Computed values

Formula  Case  Theory  Remark  Ni-Al bond length (min) [Å]  Longest Ni-Al bond distance [Å]  Shortest Ni–Ni bond length [Å]  Length of the longest nickel–nickel bond [Å]  Surface–adsorbate Ni–Cl bond length [Å]
bare NiAl(110) surface  surface Ni atom (bonded to 6 Al and 4 Ni, and to Cl of the adsorbate; 0.2 Å below the adsorbate-free surface's top heavy atom; one of 2 alike) beside reacted SOCl2 (split into OS (on Al and Ni) and 2 × Cl (on Al and Ni)), adsorbed at an areal density of 1.08/nm²  r2SCAN+rVV10  other products may be lower  2.37  2.59  2.72  2.86  2.47